According to r2SCAN+rVV10, a single In adatom on bare InAs(110) has an adatom–As bond length (shortest) at the most stable site of 3.04 Å, a height h at the preferred adsorption site, above the top atom of the clean surface of 1.19 Å, a Bader charge at the most stable site of 0.41 e and an adatom local spin magnetic moment, magnitude, by Hirshfeld analysis at the energetically most favorable site of 0.32 Bohr magnetons.